Calculated properties

Formula & Symmetry & Case & Functional & Density of states within about 0.2 eV of the Fermi energy [states/eV per atom] \\
\hline
Nb$_{4}$B$_{2}$SnS & P-6m2, hexagonal & - & HSE06 hybrid DFT & 0.315 \\
Ti2MoCu & Fm-3m & (110) surface, 8.7 Å film & r2SCAN meta-GGA & 0.930 \\